Computed values

r2SCAN on HSE06 geometries run on wurtzite AlN [P63mc], Hf on Al's site next to Si on Al's site, charge -1, spin 1/2, about Cs symmetry, nucleus: Al with 4 N at 1.88 to 1.90 Å, 5.29 Å from the atom with the most spin, mean of 2 alike finished: e²qQ/h of ²⁷Al = 1.70 MHz, net spin within the atom's Voronoi cell = 0.004 electrons
DD-PBE0 on HSE06 geometries run on alpha-Al₂O₃, Al-site vacancy paired with Al-site Hf, charge -3, spin 1/2, about C1 symmetry, nucleus: Al with 6 O at 1.81 to 2.03 Å, 3.57 Å from the atom with the most spin (remark: the sign means little, as η is near 1) finished: e²qQ/h of ²⁷Al = -4.86 MHz